Calculated properties

r²SCAN+rVV10 run on clean Si(001)-2×1, reaction SiH2Br2(g) → SiH2Br* + Br* (dissociative adsorption; the two halves go to the two atoms of one dimer) at whichever two nearby dimer atoms give the lowest path (bare Si and bare Si), 2.36 nm² cell (remark: this method missed its lab check on barriers) finished: E_a (relative to the adsorbed state) = 0.04 eV, E_TS relative to separated reactants = -0.54 eV, E_a,rev = 2.04 eV
ωB97M-V//r²SCAN+rVV10 run on silanol-terminated SiO2(101) in the α-cristobalite structure, α_OH = 4.9 OH/nm² (single silanols only), reaction O-MoCl2(OH)2* + H2O → O-MoCl(OH)3* + HCl (co-reactant's ligand exchange; following O-H* + MoCl5 → O-MoCl4* + HCl and then O-MoCl4* + H2O → O-MoCl3(OH)* + HCl and then O-MoCl3(OH)* + H2O → O-MoCl2(OH)2* + HCl; the grafted Mo is bonded to one O of the surface), 1.63 nm² cell (remark: r2SCAN+rVV10 missed its lab check on barriers; a lower path may exist; other bonds change too) finished: E_a (relative to the adsorbed state) = 0.83 eV, E_TS relative to separated reactants = 0.01 eV, reverse barrier from an intermediate = 0.53 eV, maximum uphill energy along the full pathway through desorption, from any state to any later one = 1.01 eV
ωB97M-V//r²SCAN+rVV10 run on otherwise H-covered 4H-SiC(000-1), reaction SiH2(g) + CH3* → CH2(SiH3)* (insertion in a surface bond) at a surface C atom, a neighbouring C bears H, 0.98 nm² cell (remark: not checked against measurements) finished: E_a (relative to the adsorbed state) = 1.09 eV, E_a,rev = 2.95 eV
HSE06-D3(BJ)//r²SCAN+rVV10 run on otherwise H-covered Si(001) with a (2×1) reconstruction, reaction SiH3CH3(g) → SiH3* + CH3* (dissociative adsorption) at the two atoms of one dimer (bare Ge and bare Ge), 2.36 nm² cell (remark: r2SCAN+rVV10 missed its lab check on barriers) finished: E_a (relative to the adsorbed state) = 1.50 eV, E_TS relative to separated reactants = 0.90 eV, E_a,rev = 2.77 eV, overall energy barrier (largest rise from any state to a later one) = 1.50 eV
HSE06-D3(BJ)//r²SCAN+rVV10 run on amorphous Si3N4 with 4.3 NH2 and 4.3 NH per nm², etch step (*N)2(*NH)SiF + H2O(g) → (*N)(*NH)SiF(OH) + *NH (H2O breaking the Si-N back bond (to *N)), at the Si that starts bonded to F at 1.61, N at 1.70, N at 1.78 and N at 1.82 Å, whose 1.82 Å bond breaks, 1.16 nm² cell (remark: r2SCAN+rVV10 missed its lab check on barriers; its edge-sharing tetrahedra may be unusually reactive; one patch of a glass that a learned potential made; one site of one small amorphous model; the surface is metastable, as it has a lower form) finished: forward barrier from the adsorbed state = 1.43 eV, TS energy relative to isolated reactants = 0.73 eV, E_a,rev = 2.68 eV
RPBE//r²SCAN+rVV10 run on hydroxylated m-HfO2(-111) with 2.3 terminal and 2.3 bridging OH groups per nm², reaction O-H* + HfBr4 → O-HfBr3* + HBr (first ligand exchange), 1.31 nm² cell (remark: r2SCAN+rVV10 missed its lab check on barriers; a lower path may exist; other bonds change too) finished: E_a (relative to the adsorbed state) = 0.50 eV, E_TS relative to separated reactants = 0.33 eV, reverse barrier from an intermediate = 0.91 eV, maximum uphill energy along the full pathway through desorption, from any state to any later one = 0.77 eV
r²SCAN+rVV10 run on amorphous Al2O3 with 7.2 OH/nm², reaction C2H5S* → C2H4 + S* + H* at a full inhibitor layer of ethanethiol (bound by EtSH + OH* → C2H5S* + H2O; 4.5 per nm²), 1.11 nm² cell (remark: this method missed its lab check on layers' densities and losses; one patch of a glass that a learned potential made; the slab has a lower form) finished: activation energy = 2.29 eV, ΔE_r (products adsorbed on the surface) = 1.87 eV, reaction energy including product desorption = 2.05 eV, gaseous product desorption energy = 0.18 eV
optB88-vdW//r²SCAN+rVV10 run on bare Mo(110) surface, reaction MoOCl4 → MoOCl3* + Cl* at a full inhibitor layer of butanal (bound by butanal → C4H7O* + ½ H2; 5.9 per nm²), 1.54 nm² cell (remark: not checked against measurements; an unconfirmed saddle; the adsorbed precursor is ionized, so this holds only at about one per cell; the inhibitors move aside, over an unknown barrier) finished: activation energy E_a referenced to the adsorbed state = 2.01 eV
optB88-vdW//r²SCAN+rVV10 run on hydroxylated m-ZrO2(-111) with 4.5 × 10¹⁴ bridging OH/cm², reaction O-H* + RuO4 → O-RuO3(OH)*, 1.33 nm² cell (remark: r2SCAN+rVV10 missed its lab check on barriers; includes a rearrangement of the surface) finished: activation energy E_a referenced to the adsorbed state = 0.98 eV